Computed values

When VRh (Pmma, no. 51) is calculated with SevenNet-l3i5 (machine-learned potential), the softest optical mode frequency at q = 0 (negative if unstable) is 29.05 cm^-1.
When SrCuIrGe₂ (I-4m2, no. 119) is calculated with r²SCAN, the phonon-limited basal-plane resistivity at room temperature is 24.83 μΩ·cm, the 300 K lattice-scattering resistivity along c is 28.71 μΩ·cm, the electron-phonon mass enhancement parameter λ is 0.513 and the electronic mean free path at room temperature is 5.544 nm.
When ordered Hf₀.₅Ti₀.₅Se₃ (Pm, no. 6) (in the HfTiS₆ lattice) is calculated with HSE06+D3(BJ), the electronic DOS in a window of about ±0.2 eV centered on the Fermi energy is 0.111 states/eV per atom.
We ran GGA-PBEsol on YPdAs (F-43m, no. 216) and found that its softest optical mode frequency at q = 0 (negative if unstable) is 155.3 cm^-1.